{"formula": "polar orthorhombic HfO₂", "sg": "Pca2₁", "case": "F atom occupying an O lattice site adjacent to a Ti atom occupying a Hf lattice site, charge +2, spin 1/2, on the O site with 3 Hf at a mean 2.10 Å, about C1 symmetry, nucleus: Hf with 7 O at 2.11 to 2.22 Å, 2.16 Å from the atom with the most spin", "xc": "DD-PBE0 on HSE06 geometries", "remark": "the electron may be partly the host's own", "net spin on the atom (in its Voronoi cell) [electrons]": -0.007}
{"formula": "4H-SiC", "sg": "P6₃mc", "case": "S atom occupying a C lattice site, 4H polytype, charge +1, spin 1/2, on the hexagonal site of C, about Cs symmetry, nucleus: Si with 4 C at 1.88 to 1.90 Å, 2.72 Å from the atom with the most spin", "xc": "PBEsol on HSE06 geometries", "net spin on the atom (in its Voronoi cell) [electrons]": 0.049}
{"formula": "zinc-blende GaAs", "sg": "F-43m", "case": "Se on As's site next to a vacancy of Ga, charge -1, spin 1/2, about Cs symmetry, nucleus: Ga with 4 As at 2.46 to 2.50 Å, 2.47 Å from the atom with the most spin, mean of 2 alike", "xc": "DD-PBE0 on HSE06 geometries", "remark": "probably depends on the cell's size", "net spin on the atom (in its Voronoi cell) [electrons]": 0.031}
{"formula": "ordered Hf₀.₅Zr₀.₅O₂", "sg": "Pc", "case": "La atom occupying a Hf lattice site adjacent to a Ta atom occupying a Hf lattice site, polar orthorhombic phase, Hf and Zr in alternate (001) planes, charge +1, spin 1/2, about C1 symmetry, nucleus: Hf with 7 O at 2.03 to 2.26 Å, 2.1 Å from the atom with the most spin", "xc": "DD-PBE0 on HSE06 geometries", "remark": "a lower, rearranged state exists", "net spin on the atom (in its Voronoi cell) [electrons]": -0.012}
{"formula": "monoclinic ZrO₂", "sg": "P2₁/c", "case": "Mo atom occupying a Zr lattice site, charge -1, spin 3/2, about C1 symmetry, nucleus: Mo with 6 O at 2.03 to 2.25 Å, part of the defect and with the most spin", "xc": "HSE06 hybrid DFT", "net spin on the atom (in its Voronoi cell) [electrons]": 2.439, "net s spin on the atom (in its PAW sphere) [electrons]": 0.009, "net p spin on the atom (in its PAW sphere) [electrons]": -0.003, "net d spin on the atom (in its PAW sphere) [electrons]": 2.165, "net f spin on the atom (in its PAW sphere) [electrons]": 0.002}
{"formula": "zinc-blende Si₀.₅Ge₀.₅", "case": "Ga atom occupying a Si lattice site adjacent to a H interstitial defect, an ordered alloy, charge -1, spin 1/2, about Cs symmetry, nucleus: Ge with 4 Si at 2.39 to 2.40 Å, 5.8 Å from the atom with the most spin, mean of 2 alike", "xc": "HSE06 hybrid DFT", "remark": "this charge is never the stable one; probably depends on the cell's size", "net spin on the atom (in its Voronoi cell) [electrons]": 0.011, "net s spin on the atom (in its PAW sphere) [electrons]": 0.005, "net p spin on the atom (in its PAW sphere) [electrons]": 0.002}
{"formula": "Si", "case": "substitutional S impurity adjacent to a substitutional S impurity, charge +1, spin 1/2, about D3d symmetry, nucleus: Si with 4 Si at 2.35 to 2.36 Å, 3.86 Å from the atom with the most spin, mean of 6 alike", "xc": "r2SCAN on HSE06 geometries", "remark": "probably depends on the cell's size; sensitive to the k-mesh", "net spin on the atom (in its Voronoi cell) [electrons]": 0.006}
{"formula": "α-quartz SiO₂", "case": "C atom occupying an O lattice site adjacent to a K interstitial defect, charge 0, spin 1/2, about C1 symmetry, nucleus: Si with 3 O at 1.61 to 1.62 Å and 1 C at 1.82 Å, 1.82 Å from the atom with the most spin", "xc": "DD-PBE0 on HSE06 geometries", "net spin on the atom (in its Voronoi cell) [electrons]": 0.012}
{"formula": "wurtzite GaN", "sg": "P63mc", "case": "Mn on Ga's site next to interstitial F, charge +2, spin 1/2, about Cs symmetry, nucleus: Ga with 4 N at 1.93 to 1.99 Å, 3.19 Å from the atom with the most spin, mean of 2 alike", "xc": "DD-PBE0 on HSE06 geometries", "remark": "may be spin-contaminated", "net spin on the atom (in its Voronoi cell) [electrons]": 0.008}
{"formula": "HfSiO₄", "sg": "I4₁/amd", "case": "Sn atom occupying a Hf lattice site, charge +1, spin 1/2, about C1 symmetry, nucleus: Sn with 7 O at 2.04 to 2.22 Å, part of the defect, 2.81 Å from the atom with the most spin", "xc": "HSE06 hybrid DFT", "net spin on the atom (in its Voronoi cell) [electrons]": -0.002, "net s spin on the atom (in its PAW sphere) [electrons]": -0.001, "net p spin on the atom (in its PAW sphere) [electrons]": -0.002}
{"formula": "zinc-blende InP", "sg": "F-43m", "case": "C on P's site next to P on In's site, charge 0, spin 1/2, about Cs symmetry, nucleus: P with 1 P at 2.37 Å and 3 In at 2.60 to 2.67 Å, 3.8 Å from the atom with the most spin, mean of 2 alike", "xc": "DD-PBE0 on HSE06 geometries", "net spin on the atom (in its Voronoi cell) [electrons]": 0.083}
{"formula": "AlN", "case": "Si atom occupying an Al lattice site adjacent to the N self-interstitial, charge +1, spin 1/2, about Cs symmetry, nucleus: Al with 5 N at 1.90 to 2.17 Å, 2.17 Å from the atom with the most spin", "xc": "PBEsol on HSE06 geometries", "net spin on the atom (in its Voronoi cell) [electrons]": -0.001}
{"formula": "C", "sg": "Fd-3m", "case": "substitutional As impurity adjacent to a substitutional Be impurity, charge 0, spin 1/2, about C3v symmetry, nucleus: C with 4 C at 1.52 to 1.55 Å, 2.71 Å from the atom with the most spin, mean of 3 alike", "xc": "r2SCAN on HSE06 geometries", "net spin on the atom (in its Voronoi cell) [electrons]": 0.015}
{"formula": "alpha-quartz GeO₂", "case": "Hf atom occupying a Ge lattice site adjacent to an O-site vacancy, charge +1, spin 1/2, about C1 symmetry, nucleus: Hf with 5 O at 1.88 to 2.40 Å, part of the defect, 4.49 Å from the atom with the most spin", "xc": "HSE06 hybrid DFT", "remark": "this charge is never the stable one", "net spin on the atom (in its Voronoi cell) [electrons]": 0.000}
{"formula": "hexagonal La₂O₃", "case": "Sc atom occupying a La lattice site, charge +1, spin 1/2, about Cs symmetry, nucleus: La with 7 O at 2.33 to 2.77 Å, 2.77 Å from the atom with the most spin, mean of 2 alike", "xc": "HSE06 hybrid DFT", "net spin on the atom (in its Voronoi cell) [electrons]": -0.005, "net p spin on the atom (in its PAW sphere) [electrons]": -0.001, "net d spin on the atom (in its PAW sphere) [electrons]": -0.002}
{"formula": "diamond-cubic Ge", "sg": "Fd-3m", "case": "Cu on Ge's site, at the measured lattice, charge 0, spin 1/2, about Cs symmetry, nucleus: Cu with 4 Ge at 2.30 to 2.38 Å, part of the defect and with the most spin", "xc": "r2SCAN on HSE06 geometries", "remark": "probably depends on the cell's size; sensitive to the k-mesh", "net spin on the atom (in its Voronoi cell) [electrons]": 0.132}